{"formula": "V3Pt5", "sg": "Amm2, no. 38", "xc": "PBEsol", "ΔH_f [eV per atom]": -0.51}
{"formula": "Cd3Hg2Se2Te3", "sg": "Cm", "case": "(010) surface, 6.7 Å film", "xc": "SCAN+rVV10", "IP [eV]": 5.44}
{"formula": "ordered Sr0.5Ca0.5Ag", "case": "(110)-oriented film, thickness of about 11 Å, with substitution of the outermost Ca by Mg", "xc": "PBEsol", "calculated E_g [eV]": 0.00}
{"formula": "TlGaO2", "sg": "Ima2", "case": "(010) surface, 4.0 Å film", "xc": "GW (G0W0 from PBEsol)", "calculated lowest direct band-gap energy E_dir [eV]": 4.569}
{"formula": "body-centered tetragonal Ga(1 1 0) slab", "case": "14.0-Å-thick slab", "xc": "r2SCAN", "mean nearest-neighbor separation [Å]": 2.807, "slab thickness d between the centres of the outermost atoms [Å]": 12.00, "shortest interatomic contact [Å]": 2.781}
{"formula": "Zr2Al3", "sg": "Fdd2, no. 43", "xc": "r2SCAN+rVV10", "average DOS within approximately ±0.2 eV of the Fermi level [states/eV per atom]": 0.519}
{"formula": "Zn2GaNO2(1 0 0) slab", "sg": "Cmc21, no. 36", "case": "14.4-Å-thick slab", "xc": "LDA", "calculated lowest direct band-gap energy E_dir [eV]": 1.308}
{"formula": "Pd6ZnSi(1 0 0) slab", "sg": "I4/mmm, no. 139", "case": "8.1-Å-thick slab", "xc": "PET-OMat-S (machine-learned potential)", "specific surface energy [J/m^2]": 1.22}
{"formula": "AgAuTa2S6", "sg": "C2/m, no. 12", "xc": "r2SCAN", "ΔE_mix vs. Cmcm AgTaS3 and Cmcm AuTaS3 [meV per atom]": -4.895}
{"formula": "CaAuAs", "sg": "P63mc, no. 186", "case": "neutral Au vacancy defect, 24 atoms per supercell, pure elements as reference", "xc": "PBEsol", "remark": "doubtful", "ΔE_f [eV]": 0.71}
{"formula": "TaNi", "sg": "P4/nmm", "case": "(001) surface, 11.5 Å film", "xc": "PBEsol", "specific surface energy [J/m^2]": 3.51}
{"formula": "IrCuAl2", "sg": "Cmme, no. 67", "case": "Ge substituting for Al (14-fold site), site fraction 1/24", "xc": "r2SCAN", "length of lattice vector a [Å]": 5.086, "unit-cell edge length b [Å]": 8.040, "c [Å]": 5.214, "mean distance between the dopant and its 14 nearest neighbours [Å]": 2.771, "atomic volume change ΔΩ/Ω_0 [%]": 0.284}
{"formula": "Fe3CoNi6", "sg": "P21/m", "case": "(010) surface, 6.0 Å film", "xc": "PBEsol", "specific surface energy [J/m^2]": 2.40}
{"formula": "Li2TlAsS4(1 0 0) slab", "sg": "I-42m, no. 121", "case": "16.5-Å-thick slab", "xc": "r2SCAN+SOC", "electron affinity (EA) [eV]": 4.35}
{"formula": "BaPt4Si4(1 0 0) slab", "sg": "I4/m, no. 87", "case": "4.2-Å-thick slab", "xc": "optPBE-vdW", "remark": "doubtful: it includes the strain energy of another functional's geometry", "specific surface energy [J/m^2]": 1.14}
{"formula": "Hf3Ni4Si2", "sg": "P31m, no. 157", "case": "neutral Ni vacancy defect (9-fold site), 27-atom host supercell", "xc": "r2SCAN", "average nearest-neighbor outward relaxation at the defect site [Å]": -0.057, "maximum displacement of a host atom from its unrelaxed position [Å]": 0.276}